Simulation summary

the reaction NiCl2* + Si(CH3)3* → NiCl* + SiCl(CH3)3* on Ni(111); optB88-vdW//rev-vdW-DF2 (remark: this method puts whole depositions too far uphill); ΔE_rxn (species adsorbed separately): 0.76 eV